[r²SCAN+rVV10] B1 sodium bromide: enthalpy of formation = -1.8 eV per atom; vs lab value: formation enthalpy = -361.02 kJ/mol (298.15 K)
[r²SCAN] Ce2Ge5Rh3 (Ibam) (remark: the magnetic order is undecided): net magnetic moment μ = 0.0 μB per atom
[r²SCAN+rVV10] F6MoRu (R-3): enthalpy of formation = -2.2 eV per atom
[PBE] CsFeNbO4 (I-4): enthalpy of formation = -2.0 eV per atom
[r²SCAN] freboldite (cobalt(II) selenide): largest atom-resolved magnetic moment = 1.54 μB, magnetization = 0.53 T, magnitude of the spin polarisation of the Fermi-level density of states = 6 %, energy of the lowest non-ferromagnetic order relative to the ferromagnetic state = 13 meV per magnetic atom
[r²SCAN] Fe7B3 (P63mc): enthalpy of formation = -0.2 eV per atom
[r²SCAN] Ce2NpO6 (P-3m1): V/N = 13 Å^3/atom
[r²SCAN] Hf2N3Ta (P63/mmc): K0 = 305 GPa
[r²SCAN] KBeH3 (I4/mmm): net magnetic moment μ = 0.0 μB per atom
[r²SCAN] Re2Si6Zr (I4/mmm): net magnetic moment μ = 0.0 μB per atom
[r²SCAN+U] Fe2VO5 (Cmc21): current spin polarization P (maximized over direction) = 0.0 %, max. AM spin splitting = 0.00 eV, mean altermagnetic spin-splitting energy ⟨ΔE⟩ = 0.000 eV, energy by which the lowest altermagnetic ordering is favored over its best non-AM competitor = -54.5 meV per magnetic atom
[r²SCAN+U] Ba2O6TiU (I4/mmm): density ρ = 7.26 g cm⁻³, energy relative to competing phases = 1 meV atom⁻¹
[PBE] CuF6Pb (P-1): largest atom-resolved magnetic moment = 0.75 μB, magnetization = 0.09 T, magnitude of the spin polarisation of the Fermi-level density of states = 100 %, energy of the lowest non-ferromagnetic order relative to the ferromagnetic state = 8 meV per magnetic atom
[r²SCAN+U] Ac2AlFeO6 (Fm-3m): largest atom-resolved magnetic moment = 3.99 μB, magnetization = 0.00 T, energy of the lowest non-ferromagnetic order relative to the ferromagnetic state = -16 meV per magnetic atom
[r²SCAN] BaFInO2 (Pmma): computed bandgap energy = 2.9 eV
[r²SCAN+rVV10] RbNi2Se2 (I4/mmm): net magnetic moment μ = 0.5 μB per atom